DFT results

HSE06 gives LiGaGe2N4 (#82) a net spin moment of 0.00 μB/atom. r2SCAN gives LaY3SnSb3 (#221) a net spin moment of 0.00 μB/atom. r2SCAN+D4 predicts that GeTe (Pnma) has a lattice contribution to the thermal conductivity at 300 K, maximized over direction (Boltzmann equation, r2SCAN functional) of 5.97 W/mK. r2SCAN0 gives Lu4Be3O9 (#14) (remark: without LO-TO splitting) a maximum zone-center phonon frequency (no LO-TO splitting) of 1179 1/cm. r2SCANh predicts that barium cuprate (#63) has a V/N of 16.4 Å³ per atom. HSE06 with spin-orbit coupling gives Hg3W8Se16 (#164) a calculated VBM–CBM gap of 1.58 eV. r2SCAN gives Nb5TcNi2B6 (#38) (spin-orbit: if heavy) a lowest principal value of ρ_e-ph at 300 K from r2SCAN with any correction for spin-orbit interaction of 24.33 uOhm cm, a ratio of worst-direction to best-direction resistivity in r2SCAN, after any SOC correction of 1.83, a r2SCAN Ziman electron-phonon resistivity at 77 K, SOC-corrected where applicable of 3.17 uOhm cm, a phonon-limited TCR at 300 K of 0.424 % per K, a r2SCAN Drude scattering time τ of electrons at 300 K, including any SOC correction of 14.4 fs and a plasma energy ħω_p calculated with r2SCAN, including any SOC shift of 3.24 eV. r2SCAN predicts that fluorite-type scandium dihydride (#225) has a resistivity ρ at 300 K of 14.8 uOhm cm. r2SCAN, from the optical spectrum predicts that HfNb14O33 (#115) has a free-carrier plasma energy of 3.26 eV. Eliashberg theory (on r2SCAN's linear response, with PBEsol's spin-orbit correction) gives PaGe2 (#65) (spin-orbit: if heavy) an isotropic Migdal–Eliashberg critical temperature of 1.3 K, a superconducting transition temperature from anisotropic Eliashberg theory in r2SCAN, including any correction for spin-orbit coupling of 2.8 K, an electron-phonon interaction constant λ of 0.52, a logarithmic average phonon frequency ω_log in r2SCAN, including any spin-orbit correction of 13.8 meV, a Sommerfeld coefficient γ (r2SCAN, SOC-corrected where applicable) of 12.11 mJ/(mol K²) and a clean-limit London penetration depth (r2SCAN, with any spin-orbit correction) of 86 nm. r2SCAN with independent particles and HSE06's gap gives Lu2Cu4O5 (#11) an ion-clamped dielectric constant within the independent-particle approximation (IPA) of 4.94, a theoretical maximum solar cell efficiency for a film 500 nm thick of 9.5 % and a linear absorption coefficient at a wavelength of 589 nm of 0.15 per μm. r2SCAN predicts that Mn2SbTe (#187) has an enthalpy of formation of -0.31 eV atom⁻¹. r2SCAN predicts that CsFe4Te4 (#65) has a net spin moment of 0.00 μB/atom. HSE06 predicts that LuScAl2O6 (Ibca) has a calculated VBM–CBM gap of 6.02 eV. r2SCAN gives the (110) surface of FeZn (P4/mmm) a surface energy σ of 1.85 J/m². r2SCAN predicts that Ni2CrWO8 (Pmmn) has a bulk modulus B of 82 GPa.